DFT results

| crystal | case | theory | remark | shortest bond length Ti-Si [Å] | longest bond length Ti-Si [Å] | bond length Ti-I (to the adsorbate) [Å] |
|---|---|---|---|---|---|---|
| bare TiSi2 (001) substrate (C54 phase) | surface Ti atom (bonded to 8 Si, and to I of the adsorbate; level with the adsorbate-free surface's top heavy atom; one of 2 alike) beside intact adsorbed TiI4, adsorbate coverage of 0.64 per nm² | r²SCAN+rVV10 | the thin slab distorts; the surface is metastable, as it has a lower form; partly dissociated, with a bond stretched by over 18% | 2.59 | 2.85 | 2.90 |